First-principles data

Within HSE06-D3(BJ)//r²SCAN+rVV10, the reaction Te (adatom) + As (top layer) → Te (top layer) + As (adatom) (incorporation of an adatom) on clean InAs(110) (1.57 nm² cell) (remark: not checked against measurements) is found to have a reaction energy for incorporation (negative = exothermic) of 0.11 eV.

Within PBEsol on r²SCAN+rVV10 geometries, a substrate-free film of 7 cation layers cut parallel to (0001) from a wurtzite-type AlN crystal (P63mc) (2×2 slab, 3 OH⁻ on the positive face and 3 H⁺ on the negative face, 1 In on the Al sublattice per 33 Å² cell, in the outermost cation layer next to the OH⁻-covered face) (remark: not checked against measurements) is found to have a solution energy (taking up wurtzite InN and giving off wurtzite AlN) of -0.321 eV per In.

interstitial Zr in amorphous HfO2 (q = +4, EF = Eg/2 above the VBM, average of the lowest-energy sites of all cells) was studied in DD-PBE0 on r²SCAN geometries (remark: not checked against measurements; a learned potential made the glass), where its incorporation energy relative to an isolated Zr atom equals -10.22 eV.

Within r²SCAN ΔSCF on r²SCAN+rVV10 geometries, an N atom (in C3H8N; bonded to 2 C, and to Ti of the surface) of reacted Ti(NEtMe)4 (split into C9H24N3Ti (on Si and Ti) and C3H8N (on Ti)) on bare, unpassivated (001) surface of the C54 polymorph of TiSi2 (surface concentration Γ = 0.64 nm⁻²) (remark: its lab check passed, but had no case like this; the thin slab distorts; the surface is metastable, as it has a lower form; other products may be lower) is found to have a BE(N 1s) relative to the Fermi edge with single-line experimental calibration of 397.52 eV.